r²SCAN+SOC gives a (11-20)-oriented surface of HfZr2MoC4 (space group R3m) (d_slab = 8.1 Å) a work function φ of 3.43 eV.
HSE06 gives the (100) surface of Au3InSb2 (space group I4/mmm) (7.9 Å film) a calculated bandgap of 0.00 eV.